First-principles data

Compound  Space group  Method  Magnetic moment per atom [μ_B/atom]
PaS2I  Cmcm  r2SCAN+rVV10  0.0
CuAg3Au2  C2/m  DFT (r2SCAN)  0.0